First-principles data

| Formula | System | Theory | Remark | Minimum bond distance r_min(W–C) [Å] | Maximum bond distance r_max(W–C) [Å] | Minimum adsorbate–substrate bond length d(W–Ru) [Å] | Longest W–Ru bond length to the surface [Å] | Δz above the uppermost heavy atom of the adsorbate-free surface [Å] |
|---|---|---|---|---|---|---|---|---|
| clean Ru(0001) | W atom (in C5O5W; bonded to 5 C, and to 3 Ru of the surface) of reacted W(CO)6 (split into C5O5W (on Ru) and CO (on Ru)), adsorption density 0.99 nm⁻² | r²SCAN+rVV10 | other products may be lower | 2.01 | 2.28 | 2.64 | 3.07 | 2.3 |